DFT results

With PET-MAD-S 1.6 (machine-learned potential), we obtain for ordered AlAs$_{0.75}$Sb$_{0.25}$ (Amm2) (remark: without LO-TO splitting) a maximum zone-center phonon frequency (no LO-TO splitting) of 370 cm-1.
Calculations on RaCaSe2 (R-3m) with GGA-PBEsol yield an enthalpy of formation of -1.93 eV/atom.